Compound	Symmetry	System	Functional	Remark	Result
surface reaction cyclo[C(CHCH)CHCHCHCH](ads) → cyclo[C(CHC)CHCHCHCH](ads) + H(ads) on Co(0001)	-	-	harmonic transition-state theory on optB88-vdW//rev-vdW-DF2	the same calculation in rev-vdW-DF2 missed its lab check on barriers	log10 of the forward rate constant in s⁻¹ (200 °C) 8.8; log10 of the forward rate constant in s⁻¹ (300 °C) 9.6; log10 of the forward rate constant in s⁻¹ (400 °C) 10.1; log10 of the backward rate constant in s⁻¹ (300 °C, per site at unit coverages) 8.7
HCl adsorbed on the hydroxylated monoclinic ZrO2 (001) surface (7.5 bridging OH/nm²)	-	intact molecule, surface coverage 0.93 nm^-2	rev-vdW-DF2//r2SCAN+rVV10	not checked against measurements; at best metastable, as a reacted form is lower in r2SCAN+rVV10	adsorption energy (negative if bound) -0.34 eV
TlCu4S3	P4/mmm	structure optimized with r2SCAN	r2SCAN with spin–orbit coupling	-	product ρλ of resistivity and mean free path (constant mean free path, along a) 21.4 ×10⁻¹⁶ Ω m²; product ρλ of resistivity and mean free path (constant mean free path, along c) 83.2 ×10⁻¹⁶ Ω m²; product ρλ of resistivity and mean free path (constant mean free path, from the conductivity's mean over directions) 28.5 ×10⁻¹⁶ Ω m²
clean W(110) surface	-	reaction [C8H20NSi]* + Hf(NMe2)4 → NMe2* + [C8H20NSi]Hf(NMe2)3* (Hf(NMe2)4 = tetrakis(dimethylamido)hafnium) at a full inhibitor layer of butyl(dimethylamino)dimethylsilane (bound by SiMe2(nBu)(NMe2) → SiC8H20N* + ½ H2; 2.0 per nm²), less one molecule per cell,, supercell area of 1.48 nm²	r2SCAN+rVV10	an unconfirmed saddle	reacting Hf-N distance at the transition state (shorter of two) 2.42 Å; reacting Hf-N distance at the transition state (longer of two) 2.87 Å; reacting N-W distance at the transition state 2.36 Å